Computed values

Experiment gives unstrained GaNaO2 (β-NaFeO2 type, Pna21) a density of 3.91 g/cm³. We ran r2SCAN meta-GGA on GaNaO2 (I-42d, no. 122) (-2% equibiaxial strain in (100)) and found that its cell length c is 7.514 angstrom, its density is 4.142 g/cm3, its mean nearest-neighbour distance is 1.956 angstrom, its shortest Ga nearest-neighbour distance is 1.839 angstrom, its distance from gallium to the furthest atom in its first coordination sphere is 1.847 angstrom and its out-of-plane strain ε⊥ for the (100) orientation is 1.455 %.
When Au4Ti (I4/m, no. 87) is calculated with r2SCAN+D3(BJ)-ATM (remark: doubtful: the average over energy may be far from the value at the Fermi level itself, and can even change the other way), the density of states within about 0.2 eV of the Fermi energy is 0.648 states/eV per atom.
We ran HSE06 hybrid DFT on PbSn3Cs4Sb4 (P3m1, no. 156) (-1.6% equibiaxial strain in (10-10)) and found that its cell length c is 6.949 angstrom, its density is 5.316 g/cm3, its mean nearest-neighbour distance is 3.204 angstrom, its shortest Pb nearest-neighbour distance is 2.992 angstrom, its distance from lead to the furthest atom in its first coordination sphere is 3.020 angstrom and its out-of-plane strain ε⊥ for the (10-10) orientation is 1.258 %.
When hexagonal diamond Sn (P63/mmc, no. 194) (-1.5% equibiaxial strain in (0001)) is calculated with HSE06 hybrid DFT, the density of states within about 0.2 eV of the Fermi energy is 0.009 states/eV per atom, the ΔE vs. the undeformed cell is 5.344 meV/atom and the half-trace of the in-plane stress tensor (compression negative) is -1.652 GPa.
When W2TaN3 (P63mc, no. 186) is calculated with SCAN, the density of states within about 0.4 eV of the Fermi energy is 0.650 states/eV per atom.
We ran PET-MAD-S 1.6 (machine-learned potential) on InLa7 (Fm-3m, no. 225) (+4.5% uniaxial deformation along [110], cell otherwise fixed) and found that its ΔE vs. the undeformed cell is 8.471 meV/atom and its uniaxial stress (tension positive) is 1.736 GPa.
When AlVTa (Imma, no. 74) is calculated with optPBE-vdW, the heat of formation is -0.2 eV per atom.
We ran DFT (PBEsol) on AuPtSr2N (P4/mmm, no. 123) and found that its frequency of the lowest Γ-point optical mode (negative values denote imaginary frequencies) is 37.77 cm⁻¹, its basal-plane ρe-ph at 300 K is 18.76 uOhm cm, its phonon-limited resistivity along the c axis at 300 K is 5.495 uOhm cm, its e-ph coupling constant is 0.194 and its electronic mean free path at T = 300 K is 15.59 nm.
When CuRh2Si (Fm-3m, no. 225) is calculated with r2SCAN meta-GGA, the frequency of the lowest Γ-point optical mode (negative values denote imaginary frequencies) is 199.0 cm⁻¹.
When GaPdBa (P-6m2, no. 187) is calculated with HSE06 hybrid DFT (remark: without LO-TO splitting), the highest optical phonon frequency at Γ is 169 cm⁻¹.
When Au2Br3Cl (Pm, no. 6) (under 8 GPa pressure) is calculated with rVV10, the frequency of the lowest Γ-point optical mode (negative values denote imaginary frequencies) is 49.95 cm⁻¹.
We ran r2SCAN meta-GGA on In3B2As5 (Imm2) and found that its volume is 22 Å³/atom.
When ZrHfS3Te (P3m1, no. 156) is calculated with optB88-vdW, the volume is 25 Å³/atom.
When Pb2SrS3 (P-3m1, no. 164) is calculated with PET-MAD-S 1.6 (machine-learned potential), the elastic modulus C44 is 43.27 GPa, the polycrystalline Poisson's ratio ν (Hill average) is 0.264, the polycrystalline P-wave velocity is 3.939 km s⁻¹, the vt (polycrystal) is 2.232 km s⁻¹ and the θD from the mean sound velocity is 245.8 K.
We ran DFT-LDA on Rb2TeS2 (Cmc21, no. 36) (remark: without LO-TO splitting) and found that its highest optical phonon frequency at Γ is 303 cm⁻¹.
When Ni2Ir2V (C2/m, no. 12) is calculated with r2SCAN meta-GGA, the calculated band gap is 0.0 eV.